DFT results

Within r2SCAN meta-GGA, Fe₃Se₂S₄ (space group P2₁/c) (temperature: 600, doping: 21) is found to have a complexity factor Nv*K* for n-type doping of 10²¹ carriers/cm³ at 600 K of 4.0, an n-type PF_best/PF_worst at 600 K and the optimal doping for the best axis of 1.8, a Nv*K* (p = 10²¹ cm⁻³, T = 600 K) of 1.8 and a p-type PF_best/PF_worst at 600 K and the optimal doping for the best axis of 1.1.
Within r2SCAN meta-GGA, Ba2AlNbO6 (space group Fm-3m) (temperature: 600, doping: 21) is found to have a complexity factor Nv*K* for n-type doping of 10²¹ carriers/cm³ at 600 K of 4.8, an n-type PF_best/PF_worst at 600 K and the optimal doping for the best axis of 1.0, a Nv*K* (p = 10²¹ cm⁻³, T = 600 K) of 4.7 and a p-type PF_best/PF_worst at 600 K and the optimal doping for the best axis of 1.0.